1. Y9Al3SO2 in P-3m1: DFT-LDA (remark: doubtful: it includes the strain energy of another functional's geometry) mixing energy relative to Y<sub>3</sub>AlO and Y<sub>3</sub>AlS in the Pm-3m structure 6.151 meV atom⁻¹
2. O1-nickel dioxide, Zn<sub>Ni</sub>, 5.56% Zn: HSE06+D3(BJ) (remark: doubtful) calculated largest gap near E<sub>F</sub> 1.101 eV
3. CrVTa<sub>4</sub>C<sub>4</sub> in R-3m, no. 166, v<sub>C</sub><sup>0</sup> (next to 3 Ta and 3 V), 40-atom cell: r2SCAN+rVV10 density of states within about 0.4 eV of the Fermi energy 0.392 states/eV per atom, degree of spin polarisation around E<sub>F</sub> 21.43 %, total spin moment m<sub>s</sub> of the cell 7.624 Bohr magnetons, maximum spin magnetic moment on a single atom 2.105 Bohr magnetons
4. Sc<sub>3</sub>Zn<sub>5</sub>MgAs<sub>6</sub> in R3, no. 146: HSE06 hybrid DFT (remark: doubtful: it includes the strain energy of another functional's geometry) formation energy per atom -0.6 eV atom⁻¹
5. Sc2Zn2O5 in R3m, Hf substituting for Sc (5-fold site), 1 in 8: PET-OMat-S (machine-learned potential) energy of substitution 0.6 eV
6. Zn<sub>6</sub>Ag<sub>3</sub>Au<sub>2</sub> in C2/m, no. 12: DFT (PBEsol) V/N 16 Å3/atom
7. In<sub>2</sub>Sc<sub>3</sub>Te<sub>6</sub> (010) surface in C2/m, no. 12, 12.3 Å film: PET-OMat-S (machine-learned potential) surface energy γ 0.5 J m⁻²
8. Mo<sub>3</sub>TiSe<sub>8</sub> in Pmm2, no. 25: HSE12 density of states within about 0.4 eV of the Fermi energy 0.167 states/eV per atom
9. ordered Hf<sub>0.5</sub>Zr<sub>0.25</sub>Ti<sub>0.25</sub>S<sub>2</sub> in P1, no. 1, As<sub>S</sub> (site 8 of 8), 1 in 16: BEEF-vdW (remark: doubtful: it includes the strain energy of another functional's geometry) energy of substitution 2.7 eV
10. MoNbTaP<sub>3</sub> in Amm2, no. 38, Zr<sub>Nb</sub>, 1 in 5: DFT (PBEsol) density of states within about 0.4 eV of the Fermi energy 0.284 states/eV per atom
11. PtRuCaSi<sub>2</sub> in I-4m2, no. 119: optB88-vdW density of states within about 0.4 eV of the Fermi energy 0.343 states/eV per atom
12. Co2Si in Pnma, (110) surface, 4.4 Å film: HSE06 hybrid DFT (remark: doubtful: it includes the strain energy of another functional's geometry) surface energy γ 1.6 J m⁻²
13. YK<sub>2</sub>SbS<sub>4</sub> in P2/m, no. 10, Cu<sub>i</sub><sup>0</sup>, 32-atom cell, from the pure elements: DFT (PBEsol) energy of formation 1.5 eV
14. lithium niobate in Pm, no. 6, N<sub>O</sub> (2-fold site), 1 in 18: DFT-LDA (remark: doubtful: it includes the strain energy of another functional's geometry) energy of substitution 5.6 eV
15. AuPd<sub>6</sub>Pt in P4/mmm, no. 123, Ir<sub>Pt</sub>, 1 in 4: DFT-LDA density of states within about 0.4 eV of the Fermi energy 1.555 states/eV per atom
16. SnZrS<sub>2</sub>Se<sub>2</sub> in P-3m1, no. 164, Al<sub>Sn</sub>, 1 in 4: HSE06+D3(BJ) calculated largest gap near E<sub>F</sub> 0.549 eV, calculated electronic gap between occupied and empty levels 0.000 eV
17. Cu<sub>7</sub>Ni<sub>2</sub> in P-62m, no. 189, Pd<sub>Cu</sub> (13-fold site), 7.14% Pd: optB88-vdW density of states within about 0.4 eV of the Fermi energy 0.690 states/eV per atom
18. Pt<sub>2</sub>Co<sub>5</sub>Rh in I4/mmm, no. 139, Rh<sub>Co</sub><sup>0</sup> (next to 6 Co, 4 Pt and 2 Rh), 32-atom cell: DFT (PBEsol) density of states within about 0.4 eV of the Fermi energy 1.253 states/eV per atom, degree of spin polarisation around E<sub>F</sub> -37.41 %, total spin moment m<sub>s</sub> of the cell 37.66 Bohr magnetons, maximum spin magnetic moment on a single atom 1.889 Bohr magnetons
19. Ga<sub>2</sub>Se<sub>2</sub>Te in Cc, no. 9, Te<sub>Ga</sub><sup>0</sup> (next to 3 Se and 1 Te), 40-atom cell, from the pure elements: PET-OMat-S (machine-learned potential) energy of formation 2.4 eV
20. palladium diselenide in Pa-3, no. 205, Mn<sub>Pd</sub>, 1 in 8: vdW-DF (remark: doubtful: it includes the strain energy of another functional's geometry) energy of substitution 0.2 eV
21. TiGeN<sub>2</sub>O in Cc, no. 9: DFT (PBEsol) formation energy per atom -1.2 eV atom⁻¹
22. Ag<sub>3</sub>AuMg (001) surface in Cmcm, no. 63, 8.1 Å film: HSE06 hybrid DFT calculated band gap E<sub>g</sub> 0.0 eV
23. InCu<sub>3</sub>Ag (001) surface in P-1, no. 2, 12.1 Å film: HSE06 hybrid DFT (remark: doubtful: it includes the strain energy of another functional's geometry) surface energy γ 1.0 J m⁻²
24. Co<sub>3</sub>Rh<sub>3</sub>WTi in P-4m2, no. 115, Rh<sub>Ti</sub><sup>0</sup>, 32-atom cell: DFT (PBEsol) density of states within about 0.4 eV of the Fermi energy 1.037 states/eV per atom